Al1 Ba1 Ga4 Zn2 (Immm); r²SCAN (remark: doubtful: the cell and its end members may not have kept one structure); energy of mixing ΔE_mix (reference states: BaZn2Al5 and BaZn2Ga5, both in space group Immm) -4.970 meV/atom